Calculated properties

r²SCAN gives Mo4ZnGaC2 in P-6m2 a calculated band gap of 0.0 eV.

HSE03 gives monoclinic InVO4 in C2/m a calculated band gap of 4.3 eV.

GW (G0W0@r²SCAN) gives ZrRu2Si in Fm-3m (-1% strain applied along the [001] axis) a calculated band gap of 0.6 eV.

PBEsol+D3(BJ) predicts that Rb2HgGeSe4 in I-42m (ε_biax = -0.5% in the (100) plane) has a calculated band gap of 1.3 eV.